Calculated properties

Calculations on monoclinic HfTeO5 (P21/c) with DFT (r2SCAN) yield a magnetization M of 0.0 μB per atom.
With optB86b-vdW, we obtain for ZrPtSn (F-43m) a magnetization M of 0.0 μB per atom.
With DFT (r2SCAN), we obtain for orthorhombic Rb2Au3Pb (Pmma) a magnetization M of 0.0 μB per atom.
With r²SCAN+rVV10, we obtain for orthorhombic Dy(CN2)F (Cmcm) (remark: 4f moments left out) a magnetization M of 0.0 μB per atom.
Calculations on monoclinic Nd2IrAg (P21/m) with DFT (r2SCAN) (remark: 4f moments left out) yield a magnetization M of 0.0 μB per atom.
Calculations on tetragonal Sr2LuPt7P3 (I-4m2) with DFT (r2SCAN) yield a magnetization M of 0.0 μB per atom.
Calculations on Ta (Im-3m) with DFT (r2SCAN) yield a magnetization M of 0.0 μB per atom.
With DFT (r2SCAN), we obtain for hexagonal Al3BC3 (P63/mmc) a magnetization M of 0.0 μB per atom.
Calculations on B20 RuSi with r²SCAN0 yield a magnetization M of 0.0 μB per atom.
With HSE06+D3, we obtain for rhombohedral RhTe6I3 (R-3c) a magnetization M of 0.0 μB per atom.
Calculations on AgGe4Te5 (I4/mmm) with r²SCAN+rVV10 yield a magnetization M of 0.0 μB per atom.
Calculations on tetragonal Sr2CuGaO3S (P4/nmm) with r²SCAN+rVV10 yield a magnetization M of 0.0 μB per atom.